formula; symmetry; case; method; remark; result
Cu2ZnSnSe3Te; Cm; -; MVS; -; computed smallest direct gap 0.505 eV
PbGe3; P-4m2; -; DFT (r2SCAN); -; "crystal density 6.513 g/cm³; avg. NN distance r_NN 2.560 Å; cell parameter a 4.224 Å; c 6.074 Å; mean bond length between the Pb site and its 4 nearest neighbours 2.693 Å"
tetragonal RhZr₈; I4/mmm, #139; -; MACE-MPA-0 (machine-learned potential); -; enthalpy of formation -0.13 eV atom⁻¹
tetragonal Al₅Rh₄Ta; P4/mmm, #123; -; DFT (r2SCAN); -; "cell parameter a 2.953 Å; c 15.90 Å; crystal density 8.710 g/cm³; avg. NN distance r_NN 2.597 Å"
tetragonal ordered Sc₀.₈Ga₀.₂N; I4̄m2, #119; -; PET-OMAD-S+D3(BJ) (machine-learned potential); without LO-TO splitting; top zone-centre optical mode 697 cm-1
cubic ordered Ba₀.₅Sr₀.₅HfO₃; Fm3̄m, #225; -; hybrid DFT (HSE06); -; cell volume per atom 14.3 Å³ per atom
rhombohedral CuGdO₂; R3̄m, #166; -; hybrid DFT (HSE06); -; enthalpy of formation -2.47 eV atom⁻¹
Ru7Co; Fm-3m; -; hybrid DFT (HSE06); -; cell volume per atom 12.9 Å³ per atom
orthorhombic CuMnSi₄Y₂; Amm2, #38; -; PET-OMat-S (machine-learned potential); -; lowest zone-center optical phonon frequency (negative if imaginary) 71.37 cm-1
Zr6ZnSb2; P-62m; at 3 GPa; DFT (r2SCAN); -; D(E) averaged from about 0.2 eV below to about 0.2 eV above E_F 0.528 states/eV per atom
triclinic C₂F₆Hg₂O₆S₂; P1̄, #2; at 6 gigapascals; r2SCAN+D3(BJ); without LO-TO splitting; top zone-centre optical mode 1269 cm-1
monoclinic As₂Ba₆K₃O₃Sb; C2/m, #12; -; hybrid DFT (HSE06); -; mean bond length between the As site and its 12 nearest neighbours 3.725 Å